Calculated properties

compound	symmetry	system	method	remark	result
monoclinic HfO2	P21/c	In on Hf's site next to N on O's site, charge -1, spin 1/2, on the O site with 3 Hf at a mean 2.08 Å, about C1 symmetry, nucleus: O with 3 Hf at 2.04 to 2.15 Å, 2.77 Å from the atom with the most spin	r²SCAN on HSE06 geometries	this charge is never the stable one; in a test radical the isotropic part was over 25% off the all-electron value	¹⁷O isotropic hyperfine coupling constant -15.2 MHz; anisotropic ¹⁷O hyperfine coupling constant b (A∥ = a + 2b) -6.44 MHz
sapphire (Al2O3)	-	Ga replacing Al complexed with La replacing Al, charge +2, spin 1, about C1 symmetry, nucleus: O with 3 Al at 1.87 to 1.99 Å, with the most spin	DD-PBE0 on HSE06 geometries	-	¹⁷O isotropic hyperfine coupling constant -28.8 MHz; anisotropic ¹⁷O hyperfine coupling constant b (A∥ = a + 2b) -53.1 MHz; electric quadrupole interaction constant eQV_zz/h of O-17 -10.9 MHz; spin-up minus spin-down electron count in the atom's Voronoi cell 0.654 electrons